Calculated properties

Q: What does PBEsol give for the (10-10) surface of Pt2Al3 (P-3m1) (7.3 Å film) (remark: doubtful)?
A: The density of states within about 0.2 eV of the Fermi level is 0.268 states/eV per atom.

Task: estimate the PBEsol result for Si5C (P3m1, trigonal).
Answer: density of states within about 0.2 eV of the Fermi level 0.108 states/eV per atom